First-principles data

half-Heusler VCoSn (space group F-43m) by r2SCAN meta-GGA (remark: signs depend on the cell's orientation) → piezo constant e14 -2.79 C m⁻²